DFT results

compound  space group  case  theory  remark  result
Al3B3P4As2  P3m1  neutral As monovacancy (4-fold site), calculated in a cell of 48 atoms  LDA  doubtful: the moment doesn't fit the electron count, so bands are partly filled on this k-mesh  net spin magnetic moment per cell 0.560 μB; maximum atom-resolved spin moment 0.386 μB
delafossite YCuO2  R-3m  Rh replacing Cu, 14.3% Rh-doped  vdW-DF-cx  -  net spin magnetic moment per cell 2 μB
Li2Cu2TeO6  C2/m  Hg substituting for Li, 1 in 8  r2SCAN  doubtful: two programs disagree under PBEsol  net spin magnetic moment per cell 0.093 μB
D03 Fe3Ga  -  As replacing Fe (next to 4 Fe and 4 Ga), 1 out of 24  r2SCAN  doubtful  net spin magnetic moment per cell 58.82 μB